CuN2Pd (I-42d) was studied in PBEsol+DMFT, where its long-time d-shell moment in the paramagnet (maximum over sites) equals 0.063 μB, its highest instantaneous on-site magnetic moment of the d electrons equals 1.251 μB and its quasiparticle mass enhancement equals 1.067.
BCaCo3Cu (P6/mmm) (ε_biax = +0.75% in the (0001) plane) was studied in PBEsol+DMFT, where its long-time d-shell moment in the paramagnet (maximum over sites) equals 0.526 μB, its highest instantaneous on-site magnetic moment of the d electrons equals 1.461 μB and its quasiparticle mass enhancement equals 1.977.